PbBi6Se10 (R-3m) was studied in PBE+D3(BJ), where its formation enthalpy equals -0.42 eV atom⁻¹. alpha-LiMgP (-0.5% axial strain in the [110] direction) was studied in PET-OMat-S (machine-learned potential), where its volume equals 18.0 Å3/atom. Within PBEsol, NiAs-type molybdenum mononitride (No. 194) (under biaxial strain of +2.25% in the (10-10) plane) is found to have an electronic density of states near the Fermi level (within about 0.2 eV) of 0.524 states/eV per atom and an average Fermi velocity of 6.415 10⁵ m/s. Within optB88-vdW, the manganese cobalt nickel nitride Mn3Co3Ni2N2 (No. 47) is found to have an electronic density of states near the Fermi level (within about 0.2 eV) of 0.954 states/eV per atom, a spin polarization near the Fermi level of -11.92 % and a largest local spin magnetic moment μ_spin of 2.436 μB.